Y2O3(111) (bixbyite, hydroxylated, bridging OH: 3.1 nm⁻²), Cl atom (in ClMoO2; bonded to Mo) of the adsorbed product of the step O-H* + MoO2Cl2 → O-MoO2Cl* + HCl, coverage 0.52 × 10¹⁴ cm⁻² / HSE06 ΔSCF on r2SCAN+rVV10 geometries (remark: not checked against measurements; the product may have lower forms; less sure, as electrons probably drifted into a level that the hole pulls down) / Cl 2p3/2 XPS chemical shift referenced to the Cl atom bonded to Mo in the free MoO2Cl2 molecule: -1.86 eV
silylation channel of the gas-phase RuOF4 + Si2H6 reaction leading to RuO(SiH3)F3 + SiH3F / ωB97X-D3(BJ) (remark: a species has a lower, rearranged form) / r_Ru–Si (new bond in product 1): 2.41 Å / MBO(Ru–Si) for the new bond in the first product: 0.81 / net atomic charge of Ru in the first product by Hirshfeld partitioning: 0.77 e
Hf0.5Zr0.5O2 in the tetragonal P42/nmc structure with Gd replacing 12.5% of the cations, charge-balanced by vacancies on 3.12% of the O sites, in-plane lattice fixed to the polar phase's (001) plane at +2% biaxial strain, most stable orientation of this phase, one Hf14Zr14Gd4O62 special quasirandom structure / DFT-PBEsol (remark: not checked against measurements; the tetragonal cell is distorted, and is tetragonal only on average) / short lattice constant of the pseudocubic cell: 5.053 Å / length of the middle pseudocubic axis: 5.182 Å / long-axis lattice parameter of the pseudocubic cell: 5.362 Å
an isolated pair of neutral Si and Hg atoms, lowest electronic state found, classical scattering by the repulsive part of the potential, by centre-of-mass energy / scalar-relativistic Hartree-Fock (remark: not checked against measurements) / cross section for momentum transfer at an energy of 100 eV: 4.14 Å² / cross section for momentum transfer at an energy of 300 eV: 2.58 Å² / cross section for momentum transfer at an energy of 1000 eV: 1.35 Å² / cross section for momentum transfer at an energy of 3000 eV: 0.680 Å²
gaseous RuOF2⁺, quartet, cation of: difluorooxoruthenium / ωB97X-D3(BJ) (remark: a ground state's spin is unsure) / ruthenium–oxygen distance: 1.626 Å / Ru–F interatomic distance (central atom to ligand): 1.773 Å / ∠F–Ru–F: 131 degrees / narrowest F–Ru–O angle: 114 degrees / ∠(F–Ru–O)_max: 115 degrees
free-standing rock-salt (Fm-3m) MgO(110) slab with 10 cation layers, 2×2 cell, with 1 × (O replaced by 2 F) on each face per 50 Å² cell / one-shot HSE06 on r2SCAN+rVV10 orbitals and geometries (remark: this method missed its lab check; the k-mesh can miss a band edge) / IP (bulk VBM, average of both sides): 7.55 eV
4H-SiC (P63mc) with P on 1.56% of the Si sites (7.6×10²⁰ cm⁻³), periodic array of neutral dopants, site beside 4 C (quasi-cubic), at the undoped r2SCAN lattice, site symmetry 3m, no spin-orbit coupling / DFT-r2SCAN (remark: the same calculation in HSE06 missed its lab check; another form is close in energy, and other methods may prefer it) / optical effective mass for the same electron doping modeled by a rigid Fermi-level shift in the undoped host: 0.420 m0 / rigid-band unscreened plasma energy of the pristine host at equal electron density: 1.57 eV
alpha-Al2O3 [R-3c], Se on O's site, net spin 1 μB at charge +3 and 0 μB at charge +2, in a metastable form at charge +3 and +2 / DD-r2SCAN (remark: one charge is never the lowest (negative U); one vibration describes it poorly; such values missed their lab check) / dimensionless Huang–Rhys coupling constant S for the defect relaxing in charge state +3 from its charge +2 geometry: 75 / effective phonon energy ħΩ in charge state +3, along the +3/+2 configuration coordinate: 25 meV / dimensionless Huang–Rhys coupling constant S for the defect relaxing in charge state +2 from its charge +3 geometry: 80 / effective phonon energy ħΩ in charge state +2, along the +3/+2 configuration coordinate: 27 meV / emission linewidth at 0 K for electron capture by the +3 charge state: 0.59 eV / spectral width of the emission at T = 0 K (h⁺ capture, initial q = +2): 0.51 eV
H/Ge(111), band of the Ge-H stretch of GeH bonded to three Ge (one mode per cell) at the reacting site before the step GeH3(g) + H* → GeH4(g) (at a surface Ge atom), 1.2 nm² surface cell / DFT-PBEsol / ν̃_harm: 1984 1/cm
the reaction Ta((CH3)3CN)(NH)* → Ta(NH)* + (CH3)3CN* on N-terminated ε-TaN(10-11) / r2SCAN+rVV10//rev-vdW-DF2 (remark: the same calculation in rev-vdW-DF2 missed its lab check; the saddle has no imaginary mode on a rigid slab) / E_TS − E_IS, with the adsorbed reactant as initial state: 1.33 eV
bare tetragonal SrTiO3(001), SrO-ended, surface Ti atom (bonded to 6 O; 1.9 Å below the surface's top heavy atom; one of 8 alike) / PBEsol ΔSCF on r2SCAN+rVV10 geometries (remark: its lab check passed, but had no case like this; the real surface's full reconstruction is left out; its calibration, in a metal, may not carry over; less sure for a transition metal in a compound) / Ti 2p3/2 binding energy (referenced to the vacuum level, calibrated to one measured line): 459.38 eV
oxygen vacancy, amorphous InGaZnO4, 270 K/ps cooling, Δμ = 0 relative to ½O2, E_F = CBM, sample 5 with 168 atoms / DFT-r2SCAN (remark: a learned potential made the glass; not checked against measurements; corrected for the glass's own relaxation; a lower path may be missing) / formation energy of the most stable site plus percolation barrier for migration, charge +2: 3.10 eV
Si0.5Ge0.5(100)-(2×1) with its dimer atoms each bearing one H, etch step (*Si)GeF3 + HF(g) → *SiH + GeF4(g) (HF breaking the last Ge-Si back bond; once the site has reacted with 2 HF), initial bond lengths at one Ge site: Ge–F 1.72, 1.74, 1.74 Å, Ge–Si 2.39 Å, cell area 1.22 nm² / HSE06-D3(BJ)//r2SCAN+rVV10 (remark: not checked against measurements; one random arrangement of the alloy) / adsorption energy of the unreacted molecule (negative = exothermic): -0.34 eV / energy of the separated products relative to the separated reactants: 0.39 eV / energy of reaction from the isolated reactants to the adsorbed products, without desorption: 0.04 eV / product desorption energy: 0.35 eV
(010) YF3 surface, reaction Y* + 3 F* + HCl(g) → Y vacancy + YF2Cl(g) + HF(g) at a top Y atom (originally bonded to 8 F), 1.66 nm² supercell / ωB97M-V//r2SCAN+rVV10 (remark: r2SCAN+rVV10 missed its lab check on which materials etch) / ΔE_overall per atom removed: 6.65 eV
gaseous FeOBr, name: bromooxoiron / ωB97M-V//ωB97X-D3(BJ) (remark: not checked against measurements; spin-contaminated) / ionisation energy (vertical): 10.62 eV
gas-phase dissociation Zn(iPr)⁺ → Zn + iPr⁺ / ωB97M-V//ωB97X-D3(BJ) (remark: not checked against measurements) / E_diss at 0 K: 0.74 eV
gas-phase reaction GeH3 → GeH2 + H / a collision-limit estimate on CCSD(T)//PBE0-D3(BJ) (remark: not checked against measurements) / upper-bound log10 k(p→∞) at 200 °C, with k in s⁻¹: -10.3 / upper-bound log10 k(p→∞) at 300 °C, with k in s⁻¹: -5.7 / upper-bound log10 k(p→∞) at 400 °C, with k in s⁻¹: -2.4
gas-phase dissociative electron attachment e⁻ + BH2(NHMe) → BH(NHMe) + H⁻ / r2SCAN-D4//ωB97X-D3(BJ) (remark: not checked against measurements) / thermochemical threshold E_th(0 K): 3.61 eV
the gas-phase reaction C2H4 → C2H2 + H2 / r2SCAN-D4//PBE0-D3(BJ) (remark: not checked against measurements) / ΔH_r(T = 298 K): 192.5 kJ/mol
gas-phase protolysis IrCp(CO)2 + HCOOH → Ir(HCOO)(CO)2 + CpH / ωB97X-D3(BJ) / d(Ir-C) for the reacting bond of reactant 1: 2.24 Å / BO_Mayer(Ir–C) of the reacting bond in reactant 1: 1.81 / Ir partial charge in the first reactant (Hirshfeld scheme): 0.04 e / H–O bond length (reacting bond, second reactant): 0.97 Å / BO_Mayer(H–O) of the reacting bond in reactant 2: 0.95
the gas-phase dissociation SiMeF3⁻ → SiMeF2⁻ + F / ωB97M-V//ωB97X-D3(BJ) (remark: not checked against measurements; the ion is at best metastable) / E_diss at 0 K: 4.41 eV
Cl-covered NiAl(110) at a coverage of 1.1 Cl atoms/nm², starting from the clean surface, 0.92 nm² supercell / r2SCAN+rVV10 / mean Bader charge (added Cl bonded to 1 Al and 2 Ni): -0.73 e / mean Cl-Ni bond length (added Cl bonded to 1 Al and 2 Ni): 2.442 Å / mean Cl-Al bond length (added Cl bonded to 1 Al and 2 Ni): 2.317 Å
amorphous InGaZnO_x (In/Ga/Zn molar ratio 5/1/6), O atom (neighbours Ga at 1.83 Å (which has 4 O), In at 2.07 Å (5 O), In at 2.19 Å (6 O)), melt-quench model no. 2, without defects / r2SCAN ΔSCF (remark: not checked against measurements; a learned potential made the glass) / E_B(O 1s) − ⟨E_B(O 1s, defect-free film)⟩: -0.07 eV
decomposition of adsorbed CHCHC to adsorbed CHC and adsorbed CH on the Rh(211) surface / harmonic transition-state theory on r2SCAN+rVV10//rev-vdW-DF2 (remark: the same calculation in rev-vdW-DF2 missed its lab check on barriers; the slab's lower magnetic state isn't used) / 200 °C forward rate constant, log10(k/s⁻¹): 0.2 / 300 °C forward rate constant, log10(k/s⁻¹): 2.5 / 400 °C forward rate constant, log10(k/s⁻¹): 4.1 / log10 of the reverse rate coefficient in s⁻¹ per surface site at 300 °C, for unit coverages of the reacting species: -3.0